[r2SCAN] C6H6BIO2 [P-1]: average electron effective mass = 1.75 m0
[r2SCAN] Ag2InGaS4 [I-42m, tetragonal]: unit-cell parameter a = 5.499 angstrom, c lattice constant = 12.13 angstrom, ρ_calc = 4.784 g/cm³, average nearest-neighbour interatomic distance = 2.383 angstrom
[HSE06] MgCd2Sc6Ga3 [C2/m]: calculated bandgap = 0.00 eV
[r2SCAN] K4ThS4 [C2/m]: average electron effective mass = 0.68 m0
[PBEsol] Mn4FePtPd4 [P4mm, tetragonal] (remark: not the ground state): magnetization M = 2.01 μ_B/atom
[PBEsol0] Ba4Al6O12Te [I-43m, cubic], on the lattice of Sr4Al6O12Te: calculated bandgap = 4.54 eV
[rVV10+SOC] ErSeI [Pmmn], +0.5% biaxial strain in the (001) plane (remark: not the ground state): DOS near EF (about ±0.2 eV) = 1.138 states/eV per atom, maximum spin magnetic moment on a single atom = 2.542 μB, largest magnitude of the atomic orbital moment μL = 1.850 μB
[optB88-vdW] alpha-WB [I41/amd, tetragonal]: DOS near EF (about ±0.2 eV) = 0.295 states/eV per atom
[HSE06] Cd3Hg2Se3TeS [Cm, monoclinic]: calculated bandgap = 0.70 eV
[HSE06] HfZr2Ru4Ge2Si2 [Immm]: mean atomic volume = 15.8 Å^3/atom
[TASK] TiSeS4 [P2/m, monoclinic], -1.2% biaxial strain in the (100) plane: median energy of optical transitions = 2.978 eV
[WC] Ag4Tl4S6TeSe [P1, triclinic] (remark: doubtful: it includes the strain energy of another functional's geometry): ΔEf = -0.13 eV/atom
[r2SCAN+rVV10] MnFe11Ir4 [Pm-3m, cubic]: DOS near EF (about ±0.4 eV) = 0.567 states/eV per atom, spin polarisation near the Fermi level = -36.33 %, maximum spin magnetic moment on a single atom = 3.536 μB
[PBEsol] CsPbInBr5Cl [P1, triclinic], at 3 GPa: calculated bandgap = 2.28 eV
[r2SCAN] alpha-MoB2: c13 = 235.4 GPa, c33 = 400.3 GPa, c44 = 158.5 GPa, polycrystalline Poisson's ratio ν (Hill average) = 0.268, polycrystalline longitudinal elastic wave velocity vl = 8.554 km/s, polycrystalline transverse sound velocity = 4.818 km/s
[rMS-RPBEl] Mg2Nb2O7 [C2/m, monoclinic]: direction-averaged hole mass mh (harmonic mean) = 1.566 m0